Simulation summary

Task: estimate the RPBE result for a single Ir adatom on two layers of pseudomorphic Ru on Ir(111) (remark: the same calculation in r2SCAN+rVV10 missed its lab check on metal adatoms; the added element's arrangement is assumed).
Answer: adsorption energy from the free atom (negative if bound) -5.653 eV

Q: What does PBEsol (partly with r2SCAN force constants) + T-matrix and Boltzmann transport give for C-site Ga in 3C-SiC (charge -1, defect conc. 1E20 cm-3, w/o free-carrier scattering) (remark: the same calculation in r2SCAN missed its lab check on dopants that give free carriers; the defect's scattering is probably a little low)?
A: The mean phonon-defect scattering rate from the force-constant change alone (2 THz) is 0.17 ns⁻¹, the mean phonon-defect scattering rate from the force-constant change alone (3 THz) is 0.96 ns⁻¹, the mean phonon-defect scattering rate from the force-constant change alone (4 THz) is 3.8 ns⁻¹, the mean phonon-defect scattering rate from the force-constant change alone (6 THz) is 52 ns⁻¹, the mean phonon-defect scattering rate from the force-constant change alone (8 THz) is 180 ns⁻¹ and the mean phonon-defect scattering rate from the force-constant change alone (12 THz) is 100 ns⁻¹.

Task: estimate the r2SCAN+rVV10 result for Sc-substituted wurtzite GaN (66.7% cation-site substitution) (zero stress, one Sc₃₂Ga₁₆N₄₈ special quasirandom structure (SQS), single-domain).
Answer: clamped-ion piezoelectric constant e33 -0.27 C/m², internal-strain part of the piezoelectric constant e33 5.33 C/m² and clamped-ion elastic constant C33 304 GPa

Q: What does r2SCAN+rVV10 give for a metal–ferroelectric–metal stack (P4mm KNbO₃ (001) film, TiC (001) electrodes, short-circuited) (17 cation planes thick, ending in KO, rock-salt TiC strained to fit the film, abrupt single-domain model) (remark: not checked against measurements)?
A: The mean out-of-plane polar cation-anion offset in the bulk is 0.14 Å.

Task: estimate the HSE06 on r2SCAN geometries result for an In atom (bonded to 5 O; 3.50 Å from the defect) at an O vacancy (charge +2; the missing O was bonded to 2 In, 1 Ga and 1 Zn; nearest metals In at 2.1 Å, Zn at 2.4 Å, Ga at 2.4 Å, In at 2.7 Å and In at 3.5 Å) in amorphous 2:1:1 indium-gallium-zinc oxide (remark: such values missed their lab check, which had only other elements; a learned potential made the glass; the structure isn't a minimum in HSE06).
Answer: quadrupole coupling C_Q of ¹¹⁵In -334 MHz

Q: What does HSE06 hybrid DFT give for the O self-interstitial in low quartz (SiO₂) (spin magnetic moments of 1 and 0 μB in charge states -1 and -2, respectively, metastable in charge state -1)?
A: The transition level above valence band (-1/-2) is 4.46 eV and the transition level below conduction band (-1/-2) is 3.36 eV.

Q: What does r2SCAN+rVV10 give for tetrahydrofuran adsorbed on hydroxylated α-Al2O3(0001), with 15.3 bridging OH per nm² (0.73 intact molecules per nm²)?
A: The net Bader charge on the adsorbate is 0.01 e and the vacuum level shift on adsorption is -0.28 eV.

Q: What does HSE06 on r2SCAN geometries give for an O atom (bonded to 3 Ga; 2.95 Å from the defect) at interstitial H (charge -1; as H on metal; nearest metals In at 1.8 Å, In at 2.1 Å, Ga at 2.9 Å, In at 3.0 Å and Ga at 3.4 Å) in amorphous 2:3:1 indium-gallium-zinc oxide (remark: such values missed their lab check; a learned potential made the glass; usually not the lowest form at this charge)?
A: The quadrupole coupling C_Q of ¹⁷O is 5.76 MHz.

Q: What does ωB97M-V//ωB97X-D3(BJ) give for the gas-phase dissociative electron attachment e⁻ + MeOCH2CH2OMe → CH3OCH2CH2OCH2 + H⁻ (parent molecule: 1,2-dimethoxyethane) (remark: not checked against measurements)?
A: The thermochemical threshold energy at 0 K is 3.30 eV.

Task: estimate the PBE0-D3(BJ) on r2SCAN+rVV10 geometries result for one Ne atom in Si₂₇C₁₈O₄₅H₅₄ model of porous organosilicate glass (SiCOH) with two methyls for every three silicon atoms (at the limiting aperture of a single model cell, centered 2.93 Å from the closest atom of the undeformed glass, with a nearest contact of 2.93 Å from diffusant Ne to network H) (remark: not checked against measurements; the glass is a bond-switching model; what the saddle joins is unconfirmed; a lower path may be missing).
Answer: barrier to permeation (highest point of the easiest path through the glass, relative to the free gas) -0.04 eV and barrier to diffusion (highest point of the easiest path through the glass, relative to the lowest site) 0.02 eV

Task: estimate the LAK on r2SCAN geometries result for an H atom (neighbours Zn at 1.66 Å (which has 3 O), Zn at 1.68 Å (3 O); nearest O at 2.45 and 2.49 Å) at an O vacancy holding one H (charge 0; as H on metal; the missing O was bonded to 1 Ga and 3 Zn; nearest metals Zn at 2.0 Å, Zn at 2.0 Å, Ga at 2.0 Å, Zn at 2.1 Å and Zn at 3.6 Å) in amorphous ternary oxide containing gallium and zinc in a mole ratio of 1 to 1 (remark: a learned potential made the glass; this form is never the stable one in HSE06).
Answer: net s spin on the atom (in its PAW sphere) 0.001 electrons

Task: estimate the B3LYP-D4/C-PCM with 12 explicit outer waters result for the water-solvated [Ta(NO₃)(OH)₄(H₂O)] complex (octahedral, singlet, ligand bound by 1 O; ligand, in any protonation state: nitrate).
Answer: mean bond length from Ta to the ligand's O 2.353 Å, mean bond length from Ta to hydroxide 1.926 Å, mean bond length from Ta to water 2.160 Å, number of hydrogen bonds donated to the outer waters 5 and number of hydrogen bonds accepted from the outer waters 6